Calculated properties

MgCu5 (10-10) (R32, rhombohedral), 3.9 Å thick film
functional: HSE06 hybrid DFT
work function: 3.85 eV

Zr3Te, thin (110)-oriented layer, around 10 angstroms thick, outermost tellurium swapped out for selenium
functional: HISS
work function: 3.60 eV

AlGeTe3, Ga substituting for Ge in a sheet, 1 in 4
functional: DFT-LDA
work function: 5.24 eV

Y4Al2O (1 0 0) (I4/mmm, tetragonal), 4.5 Å thick film
functional: r²SCAN+rVV10
work function: 2.78 eV

RuIr (10-10) (P-3m1, trigonal), 7.0 Å thick film
functional: r2SCAN meta-GGA
work function: 5.14 eV

Ti2Ni3 (0 0 1) (Cmcm, orthorhombic), 8.5 Å thick film
functional: r²SCAN+rVV10
work function: 4.42 eV

ScPdSi (Pnma), (001) surface, 7.5 Å film
functional: r²SCAN+SOC
work function: 3.43 eV

Sc3Ru2NiSn3, thin (10-10)-oriented layer, with a thickness of about 13 Å, orientation given in the ordered crystal's own axes
functional: r2SCAN meta-GGA
work function: 3.95 eV

tetragonal CePdAl3 (1 0 0), 8.5 Å thick film
functional: r²SCAN+D3(BJ)
work function: 4.07 eV

FeCo2B (0 1 0) (Pnma, orthorhombic), 9.8 Å thick film
functional: DFT (PBEsol)
work function: 4.33 eV

TiV2WN2 (1 0 0) (Imm2, orthorhombic), 3.9 Å thick film
functional: r2SCAN meta-GGA
work function: 3.40 eV

SrNiSi2 (10-10) (R-3m, rhombohedral), 6.7 Å thick film
functional: DFT (PBEsol)
work function: 3.64 eV

TaCo2B4 (0 0 1) (Immm, orthorhombic), 18.5 Å thick film
functional: r2SCAN meta-GGA
work function: 5.00 eV

Fe5Al2 (10-11) (R-3m, rhombohedral), 10.2 Å thick film
functional: DFT (PBEsol)
work function: 4.23 eV

MnSb2 (1 1 1) (Pa-3, cubic), 3.7 Å thick film
functional: DFT (PBEsol)
remark: doubtful
work function: 4.39 eV

TiSnSe2Te2 (P2/m, monoclinic), two-dimensional structure, 1-layer
functional: HSE06+D3(BJ)
remark: doubtful
work function: 5.47 eV

Sc4CN (C2/m), (010) surface, 4.9 Å film
functional: r2SCAN meta-GGA
work function: 3.12 eV

Y6Ru5Ag, thin (001)-oriented layer, ~7 Å thick ({110} of the parent cubic lattice), outermost Ru replaced by Os
functional: HSE06 hybrid DFT
work function: 3.84 eV

RuCo2Ni2 (0 0 1) (C2/m, monoclinic), 10.6 Å thick film
functional: HSE06 hybrid DFT
work function: 3.96 eV

Rh6Al2B (1 1 1) (Fm-3m, cubic), 18.0 Å thick film
functional: HSE06 hybrid DFT
work function: 4.78 eV

CrB (Cmcm), (100) surface, 4.3 Å film
functional: HISS
work function: 3.97 eV
experimental value: CrB (Cmcm): work function = 3.03 eV (298 K)

ZrInSn (0 0 1) (Cmcm, orthorhombic), 8.3 Å thick film
functional: r2SCAN meta-GGA
work function: 4.08 eV

TiNb (1 1 0) (P4/mmm, tetragonal), 12.1 Å thick film
functional: SOGGA
work function: 4.73 eV

NbNi (1 1 0) (P4/mmm, tetragonal), 7.6 Å thick film
functional: HISS+SOC
work function: 4.02 eV

Mo2GaC MAX phase (10-10), 7.9 Å thick film
functional: HSE06 hybrid DFT
work function: 4.19 eV

CaNiSi3 (I4mm), (100) surface, 6.1 Å film
functional: BEEF-vdW
work function: 4.26 eV

TiRhZn (P-3m1), (11-20) surface, 8.7 Å film
functional: optPBE-vdW
work function: 4.36 eV

LaIrNi2 (11-20) (R3m, rhombohedral), 6.3 Å thick film
functional: HISS+SOC
work function: 3.41 eV

V3CrAl2C2 (11-20) (P3m1, trigonal), 7.2 Å thick film
functional: r2SCAN meta-GGA
work function: 3.89 eV

CoGaGe (0 0 1) (P4/nmm, tetragonal), 10.9 Å thick film
functional: DFT (PBEsol)
work function: 4.68 eV

ScZnIn2 (0 0 1) (Cmcm, orthorhombic), 7.4 Å thick film
functional: DFT (PBEsol)
work function: 3.98 eV

RuFeRhGa (1 1 0) (F-43m, cubic), 4.2 Å thick film
functional: r2SCAN meta-GGA
remark: doubtful
work function: 4.66 eV